Simulation summary

Crystal & Space group & Method & Remark & Mean atomic volume [Å3/atom] \\
\hline
Sr2Au3 & Cmcm & PET-OMAD-S (machine-learned potential) & - & 26 \\
Pt2FeNi2Si2 & C2/m & DFT-PBEsol & - & 12 \\
ScRhCu2 & I4/mmm & DFT-r2SCAN & - & 14 \\
ordered BeHg0.5Zn0.5Te2 & P3m1 & DFT-HSE06 & - & 27 \\
IrRh2Co4 & C2/m & DFT-PBEsol & - & 12 \\
SnSiGe2 & P-3m1 & MACE-MPA-0 (machine-learned potential) & - & 25 \\
KRb2Tl3I6 & C2/m & DFT-PBEsol & doubtful: it relaxed to a cell whose proportions differ from the given one's by over 8% & 44 \\
Y2Sc2CSn2 & I4/mmm & DFT-r2SCAN & - & 23 \\